Computed values

- rutile GeO₂ (P42/mnm) with a 6.25% Ta fraction on the Ge sublattice (2.2×10²¹ cm⁻³), periodic charge-neutral doping, pristine r2SCAN lattice constants, SOC not included: HSE06 on r2SCAN geometries (remark: not checked against measurements) centre energy of the second-lowest minority-spin Ta d band in the conduction band relative to Ev 6.90 eV, bottom of the second-lowest minority-spin Ta d level in the conduction band above the valence band edge 6.84 eV, E_max of the second-lowest minority-spin Ta d level in the CB, referenced to the valence band maximum 6.96 eV, occupation of the second-lowest minority-spin Ta d level in the CB 0.0 %, Ta character of the second-lowest minority-spin Ta-d level in the CB 70 %